| compound | space group | functional | DOS(E$_F$) [states/eV per atom] |
|---|---|---|---|
| TaV2RuCN3 | P3m1 | vdW-DF | 0.600 |